Simulation summary

W (Im-3m), random distribution of Hf on the W sublattice, 3.0 per 100 lattice sites by PBEsol → typical Hf–Hf nearest-neighbor distance 5.37 angstrom, typical d$_{NN}$(Hf→W) 2.76 angstrom, typical W–W nearest-neighbor distance 2.71 angstrom